First-principles data

| crystal | symmetry | case | theory | lowest zone-center optical phonon frequency (negative if imaginary) [cm^-1] |
|---|---|---|---|---|
| cubic Ru2 Sn1 Zr1 | Fm3̄m, #225 | +1% biaxial strain in the (001) plane | MACE-MPA-0 (machine-learned potential) | 188.3 |
| monoclinic As1 Ga1 In3 P1 Sb2 | Cm, #8 | -1% biaxial strain in the (001) plane | DFT (r2SCAN) | 37.22 |
| orthorhombic Cd4 S1 Se4 Zn1 | Imm2, #44 | - | Stillinger-Weber (force field) | 56.47 |
| Nb2ZnC | P63/mmc | +2% biaxial strain in the (10-10) plane | hybrid DFT (HSE06) | 64.89 |